Computed values

Calculations on triclinic CrBiBPTe$_{6}$ (space group P1, no. 1) with r2SCAN+rVV10 yield a density of 6.11 g/cc, an E$_{hull}$ (compound itself excluded from the hull) of 100 meV atom⁻¹ and a crystal binding energy relative to isolated atoms of 3.30 eV per atom.

Calculations on cubic ZnTa$_{2}$Zr (space group F$\bar{4}$3m, no. 216) with DFT (r2SCAN) yield a density of 11.89 g/cc, an E$_{hull}$ (compound itself excluded from the hull) of 266 meV atom⁻¹, a crystal binding energy relative to isolated atoms of 5.67 eV per atom and a total density of states (TDOS) at E$_{F}$ of 1.20 per eV per atom.

With r2SCAN+rVV10, we obtain for InF2 (space group P2/m) (no spin) a density of 5.37 g/cc and a crystal binding energy relative to isolated atoms of 3.98 eV per atom. In experiments on InF2 (phase not stated), the density is 6.01 g/cm³.

With DFT (r2SCAN), we obtain for tetragonal Ru$_{2}$Fe$_{8}$Ba$_{5}$As$_{10}$ (space group I4/m, no. 87) a density of 6.52 g/cc, an E$_{hull}$ (compound itself excluded from the hull) of 59 meV atom⁻¹, a crystal binding energy relative to isolated atoms of 4.20 eV per atom and a total density of states (TDOS) at E$_{F}$ of 0.51 per eV per atom.